{"formula": "Rb2La2PuO6", "sg": "C2/m", "xc": "r2SCAN shifted to the HSE06 gap", "E_onset (direct absorption, α = 1/μm) [eV]": 4.92, "computed absorption onset relative to the band gap [eV]": 1.66, "E_onset (direct absorption, α = 10/μm) [eV]": 5.51, "direct absorption coefficient at 589 nm [per μm]": 0.00, "ideal PCE at 0.5 μm absorber thickness (direct transitions only) [%]": 0.7}
{"formula": "Cs3BiV2O8", "sg": "P-3m1", "xc": "r2SCAN shifted to the HSE06 gap", "E_onset (direct absorption, α = 1/μm) [eV]": 4.77, "computed absorption onset relative to the band gap [eV]": 0.04, "E_onset (direct absorption, α = 10/μm) [eV]": 4.77, "direct absorption coefficient at 589 nm [per μm]": 0.00, "ideal PCE at 0.5 μm absorber thickness (direct transitions only) [%]": 0.0}
{"formula": "C2H3KN4O4", "sg": "P21/c", "xc": "r2SCAN+rVV10 shifted to the HSE06 gap", "E_onset (direct absorption, α = 1/μm) [eV]": 3.32, "computed absorption onset relative to the band gap [eV]": 0.02, "E_onset (direct absorption, α = 10/μm) [eV]": 3.46, "direct absorption coefficient at 589 nm [per μm]": 0.00, "ideal PCE at 0.5 μm absorber thickness (direct transitions only) [%]": 2.1}
{"formula": "Cs3Al2F9", "sg": "P63/mmc", "xc": "r2SCAN shifted to the HSE06 gap", "E_onset (direct absorption, α = 1/μm) [eV]": 9.54, "computed absorption onset relative to the band gap [eV]": 0.32, "E_onset (direct absorption, α = 10/μm) [eV]": 10.45, "direct absorption coefficient at 589 nm [per μm]": 0.00, "ideal PCE at 0.5 μm absorber thickness (direct transitions only) [%]": 0.0}
{"formula": "C16H11BrN2O3", "sg": "P-1", "xc": "r2SCAN+rVV10 shifted to the HSE06 gap", "E_onset (direct absorption, α = 1/μm) [eV]": 2.92, "computed absorption onset relative to the band gap [eV]": 0.08, "E_onset (direct absorption, α = 10/μm) [eV]": 3.02, "direct absorption coefficient at 589 nm [per μm]": 0.00, "ideal PCE at 0.5 μm absorber thickness (direct transitions only) [%]": 5.2}
{"formula": "beta′-MoO3", "sg": "P21/c", "xc": "r2SCAN shifted to the HSE06 gap", "E_onset (direct absorption, α = 1/μm) [eV]": 3.21, "computed absorption onset relative to the band gap [eV]": 0.37, "E_onset (direct absorption, α = 10/μm) [eV]": 3.75, "direct absorption coefficient at 589 nm [per μm]": 0.00, "ideal PCE at 0.5 μm absorber thickness (direct transitions only) [%]": 2.9}
{"formula": "CsNiPdF5", "sg": "Imma", "xc": "r2SCAN+U shifted to the HSE06 gap", "E_onset (direct absorption, α = 1/μm) [eV]": 3.23, "computed absorption onset relative to the band gap [eV]": 0.28, "E_onset (direct absorption, α = 10/μm) [eV]": 5.34, "direct absorption coefficient at 589 nm [per μm]": 0.00, "ideal PCE at 0.5 μm absorber thickness (direct transitions only) [%]": 1.7}
{"formula": "Cs2RbH3", "sg": "P-3m1", "xc": "r2SCAN+rVV10 shifted to the HSE06 gap", "E_onset (direct absorption, α = 1/μm) [eV]": 3.36, "computed absorption onset relative to the band gap [eV]": 0.02, "E_onset (direct absorption, α = 10/μm) [eV]": 3.89, "direct absorption coefficient at 589 nm [per μm]": 0.00, "ideal PCE at 0.5 μm absorber thickness (direct transitions only) [%]": 1.9}